Calculated properties

As on Si's site next to Ge on Si's site in alpha-quartz SiO2 (space group P3221) (charge 0, spin 1/2, about C1 symmetry, nucleus: O with 1 Si at 1.63 Å and 1 As at 1.73 Å, 1.73 Å from the atom with the most spin) was studied in hybrid DFT (HSE06) (remark: this charge is never the stable one), where its site-projected net spin of p character (PAW sphere) equals 0.022 electrons.
Iron replacing aluminum in sapphire (Al2O3) (charge -1, spin 2, about C1 symmetry, nucleus: O with 3 Al at 1.81 to 1.93 Å and 1 Fe at 2.14 Å, 2.14 Å from the atom with the most spin, mean of 3 alike) was studied in hybrid DFT (HSE06), where its site-projected net spin of p character (PAW sphere) equals 0.031 electrons.
Cobalt replacing hafnium in monoclinic HfO2 (charge -1, spin 2, about C1 symmetry, nucleus: O with 3 Hf at 2.10 to 2.19 Å and 1 Co at 2.31 Å, 2.31 Å from the atom with the most spin) was studied in hybrid DFT (HSE06), where its site-projected net spin of p character (PAW sphere) equals 0.039 electrons.
Aluminum replacing hafnium in HfO4Zr (space group Pc, #7) (polar orthorhombic phase, Hf and Zr in alternate (001) planes, charge 0, spin 1/2, about C1 symmetry, nucleus: O with 1 Al at 1.97 Å, 1 Zr at 2.40 Å and 1 Hf at 2.44 Å, with the most spin) was studied in hybrid DFT (HSE06) (remark: a lower, rearranged state exists), where its site-projected net spin of p character (PAW sphere) equals 0.668 electrons.